With GGA-PBE, we obtain for trigonal BaCd$_2$Sb$_2$ (space group P$\bar{3}$m1, no. 164) (using the BaCd$_2$As$_2$ cell parameters) a bulk modulus B$_0$ of 72 GPa.